Ba$_{3}$Re$_{2}$O$_{7}$ (space group I4/mmm, #139); r²SCAN+rVV10; total magnetic moment per atom 0.00 μB per atom
Li$_{3}$PS$_{4}$ (space group Pmn2$_{1}$, #31), start: r²SCAN; GW (G0W0@r²SCAN); calculated bandgap 4.92 eV